MoCo3Ge4 (R3) by PBEsol => density of states within about 0.2 eV of the Fermi energy 0.832 states/eV per atom, spin polarization near the Fermi level -9.12 %, largest local magnetic moment (spin contribution) 0.149 μ_B
manganese nickel germanide (Mn3Ni3Ge2) (R-3m) by PBE => density of states within about 0.2 eV of the Fermi energy 0.915 states/eV per atom, spin polarization near the Fermi level 12.45 %, largest local magnetic moment (spin contribution) 1.857 μ_B
lanthanum palladium antimonide (LaPd2Sb2) (P4/nmm), (100) in-plane biaxial strain of +1% by PBEsol => density of states within about 0.2 eV of the Fermi energy 0.385 states/eV per atom, E(ε) − E(0) 1.224 meV/atom, mean in-plane stress (negative in compression) 0.924 GPa
MnFe3 intermetallic (R-3m), (11-20) in-plane biaxial strain of -0.5% by PBEsol => density of states within about 0.2 eV of the Fermi energy 1.149 states/eV per atom, average v_F 2.764 10⁵ m/s, spin polarization near the Fermi level 48.38 %, largest local magnetic moment (spin contribution) 2.032 μ_B, E(ε) − E(0) 0.825 meV/atom, mean in-plane stress (negative in compression) -2.388 GPa
MnP-type iron monoarsenide (Pnma), (001) in-plane biaxial strain of -0.8% by PBEsol (remark: doubtful) => density of states within about 0.2 eV of the Fermi energy 0.328 states/eV per atom
CdPb2CuO4 (Pmm2), at 6 GPa by LDA => density of states within about 0.2 eV of the Fermi energy 0.342 states/eV per atom, largest local magnetic moment (spin contribution) 0.000 μ_B
zirconium niobium carbide (Zr3Nb3C4) (P-3m1), under an applied pressure of 5 GPa by revTPSS => density of states within about 0.2 eV of the Fermi energy 0.453 states/eV per atom
manganese cobalt arsenide (MnCoAs4) (P2/m), (001) in-plane biaxial strain of +1% by PBEsol => density of states within about 0.2 eV of the Fermi energy 0.455 states/eV per atom, spin polarization near the Fermi level -61.17 %, largest local magnetic moment (spin contribution) 0.653 μ_B, E(ε) − E(0) 3.256 meV/atom, mean in-plane stress (negative in compression) 3.345 GPa